DFT results

Task: estimate the SevenNet-l3i5 (machine-learned potential) result for SnAl2CdO6 in #187 (remark: without LO-TO splitting).
Answer: highest Γ-point phonon frequency 710 cm^-1

Q: What does MACE-MPA-0+D3(BJ) (machine-learned potential) give for La2Si2O7 in #227 (uniaxial [001] strain of -2.4%) (remark: without LO-TO splitting)?
A: The highest Γ-point phonon frequency is 690 cm^-1.

Q: What does MACE-MPA-0 (machine-learned potential) give for CdZnSSe in Pmm2 (remark: without LO-TO splitting)?
A: The highest Γ-point phonon frequency is 251 cm^-1.

Task: estimate the SevenNet-0 (machine-learned potential) result for ScTaO4 in Cmmm (remark: without LO-TO splitting).
Answer: highest Γ-point phonon frequency 764 cm^-1